Computed values

According to rev-vdW-DF2, an AbA BaB AbA-stacked WSe₂/MoSe₂/WSe₂ heterotrilayer (stacking written from the bottom layer up, anion sites capitalized, lattice mismatch fully accommodated by strain) (remark: not checked against measurements; sensitive to the choice of valence shells) has an interlayer binding energy (per interface) of 23.05 meV/Å².

At the rev-vdW-DF2 level, MoS₂ (5 layers) in stacking configuration AbA→BcB→CaC→AbA→BaB (site letters run upward through the stack, cations lowercase and anions uppercase) (remark: not checked against measurements; this method probably binds layers somewhat too strongly) shows an interlayer binding energy (per interface) of 22.69 meV/Å².

At the rev-vdW-DF2 level, a 5-layer stack of WS2 in AbA CaC AcA CaC AbA stacking (sites lettered from the bottom, anions in capitals) (remark: not checked against measurements; this method probably binds layers somewhat too strongly) shows an interlayer binding energy (per interface) of 22.70 meV/Å².

According to optB86b-vdW, parallel-stacked bilayer BN sliding from the Ab Bc to the Ab Ca configuration (biaxial strain ε = +4%, site order: bottom to top, uppercase = anion) (remark: not checked against measurements; this method probably binds layers somewhat too strongly) has an interlayer binding energy of 23.25 meV/Å², a sliding barrier of 5.30 meV per unit cell and a sliding barrier per area of 0.899 meV/Å².

At the optB86b-vdW level, a ZrSSe (Se-Zr-S from the bottom) on ZrS₂ bilayer sliding from AbC AcB to AbC BaC stacking (stacking written from the bottom layer up, anion sites capitalized, lattice mismatch fully accommodated by strain) (remark: not checked against measurements; sensitive to the choice of valence shells) shows an interlayer binding energy (in AbC AcB stacking) of 21.22 meV/Å², a sliding barrier (out of AbC AcB stacking) of 13.89 meV per unit cell, a sliding barrier per area (out of AbC AcB stacking) of 1.184 meV/Å², a sliding barrier (out of AbC BaC stacking) of 10.78 meV per unit cell and a peak interlayer shear stress (out of AbC AcB stacking) of 267 MPa.